## clean TiN(100), reaction Ru(chd)(CO)3 → C9H7O3Ru* + H* (by C-H scission, on the surface's metal atoms; Ru(chd)(CO)3 = tricarbonyl(1,3-cyclohexadiene)ruthenium) at a full inhibitor layer of ethanol (bound by EtOH → C2H5O* + ½ H2; 6.7 per nm²), A = 1.78 nm², P = 10 Pa
transition-state theory on optB88-vdW//r2SCAN+rVV10 results
remark: not checked against measurements; from a constrained structure, not a true saddle; with estimated vibrations
log10 of the reaction probability per collision (250 °C): -35.1